We ran DFT-PBE on orthorhombic LaScO<sub>3</sub> (Pnma, No. 62) and found that its energy relative to the P2/m structure is -200.8 meV/atom.